Calculated properties

Within LDA, perovskite SrHfO3:Ta,N (1 Ta_Hf + 1 N_O per 8 f.u.) (lowest arrangement found, stress-free, space group P1, pseudocubic axes a ≤ b ≤ c, single domain at 0 K and fixed strain) (remark: not checked against measurements; the cell is polar, so this may be a frozen ferroelectric's response) is found to have an a-axis relative permittivity between −1 and +1 MV/cm of 32.2, an induced polarization P_ind (1 MV/cm, E ∥ a, stiffer sense) of 2.76 μC cm⁻², an energy storage density (ESD) at 1 MV/cm in the stiffer of the ±a directions of 1.38 J/cm³, a field-induced polarization along a at 1 MV/cm (softer sense) of 2.77 μC cm⁻² and a stored energy density ∫E dP from 0 to 1 MV/cm along a, in the softer sense of 1.38 J/cm³.
Within r2SCAN+rVV10, the band of the Si-H stretch of SiH bonded to three Si (2 modes per cell) at the reacting site before the step Si-H* + HfI4 → Si-HfI3* + HI on H-passivated Si(100)-2×1 surface made up of H–Si–Si–H dimers (1.2 nm² cell) is found to have a mean harmonic wavenumber weighted by IR intensity of 2156 cm^-1, an anharmonicity-corrected wavenumber (Morse model) of 2075 cm^-1 and a harmonic wavenumber after deuteration (H → D) of 1551 cm^-1.
Within harmonic transition-state theory on optB88-vdW//rev-vdW-DF2, the reaction NH* → H* + N* on Ni/Si-terminated NiSi(010) (axes b < a < c) (remark: the same calculation in rev-vdW-DF2 missed its lab check on barriers) is found to have a decadic logarithm of the forward rate coefficient in s⁻¹ at 200 °C of -0.1, a decadic logarithm of the forward rate coefficient in s⁻¹ at 300 °C of 2.3, a decadic logarithm of the forward rate coefficient in s⁻¹ at 400 °C of 3.9 and a log10 of the reverse rate constant in s⁻¹ at 300 °C, per site at unit coverages of 2.5.
Within LAK on r2SCAN geometries, an O atom (neighbours Ga at 1.82 Å (which has 3 O), Zn at 1.88 Å (3 O), Zn at 1.90 Å (4 O); 2.79 Å from the defect) at an O vacancy (charge +1; the missing O was bonded to 2 Ga and 1 Zn; nearest metals Ga at 1.7 Å, Ga at 1.7 Å, Zn at 2.0 Å, Zn at 3.1 Å and Zn at 3.5 Å) in a-InGaZnO (In:Ga:Zn = 1:3:6) (remark: a learned potential made the glass; this form is never the stable one in HSE06) is found to have a l = 0 component of the spin population in the atom's PAW augmentation sphere of 0.008 electrons and a spin-up minus spin-down p occupancy of the atom's PAW sphere of 0.053 electrons.